With LAK on r2SCAN geometries, we obtain for an In atom (neighbours O at 2.05, 2.08, 2.12, 2.18 and 2.21 Å; nearest metal In at 3.03 Å; 2.67 Å from the defect) at interstitial H (charge +1; as a hydroxyl; nearest metals In at 2.6 Å, In at 2.7 Å, In at 2.7 Å, Zn at 2.9 Å and Ga at 2.9 Å) in a-InGaZnO (In:Ga:Zn = 5:1:6) (remark: such values missed their lab check, which had only other elements; a learned potential made the glass; includes a lasting rearrangement of the glass) a quadrupole coupling C_Q of ¹¹⁵In of -249 MHz and a field-gradient asymmetry η of 0.36.

With LAK on r2SCAN geometries, we obtain for an In atom (bonded to 6 O at 2.18 to 2.29 Å) in non-crystalline In-Zn oxide of metal composition In:Zn = 5:1 (pristine structure from quench run 4) (remark: such values missed their lab check, which had only other elements; a learned potential made the glass) a quadrupole coupling C_Q of ¹¹⁵In of -102 MHz.

Calculations on an In atom (with a share of the trapped electrons; neighbours O at 2.09, 2.14, 2.15 and 2.23 Å; nearest metal Zn at 2.81 Å; 1.99 Å from the defect) at an O vacancy with one H 2.1 Å away (charge -1; as H on metal; the missing O was bonded to 2 In and 2 Zn; the metals nearest to the vacant site are Zn at 1.7 Å, In at 2.0 Å, Zn at 2.3 Å, In at 2.6 Å and Zn at 2.6 Å) in non-crystalline In-Zn oxide of metal composition In:Zn = 1:3 with HSE06 on r2SCAN geometries (remark: such values missed their lab check, which had only other elements; a learned potential made the glass; it may ionize in a larger cell; metals trap two of the electrons, and in HSE06 such forms are almost never as stable as charge +1) yield a quadrupole coupling C_Q of ¹¹⁵In of 185 MHz and a field-gradient asymmetry η of 0.34.

Calculations on an In atom (bonded to 5 O at 2.03 to 2.22 Å) in a-InGaZnO (In:Ga:Zn = 10:1:1) (pristine structure from quench run 5) with r2SCAN with semicore states (remark: such values missed their lab check, which had only other elements; a learned potential made the glass) yield a quadrupole coupling C_Q of ¹¹⁵In of 217 MHz.